Computed values

Task: estimate the vdW-DF result for TaS2 (R-3m) (+2.4% uniaxial strain along [11-20]).
Answer: density of states within about 0.2 eV of the Fermi level 0.565 states/eV per atom

Q: What does DFT-PBEsol give for rhombohedral LiGe2 (R-3m, No. 166) (remark: doubtful)?
A: The lattice constant c is 13.05 Å.

Task: estimate the DFT-r2SCAN result for rock-salt GaTe (at a pressure of 6 GPa).
Answer: density of states within about 0.2 eV of the Fermi level 0.345 states/eV per atom and mean Fermi velocity 12.78 10⁵ m/s

Q: What does DFT (LDA) give for triclinic CsGeS3 (P-1, No. 2)?
A: The hole mass (harmonic mean over directions) is 1.973 m_e.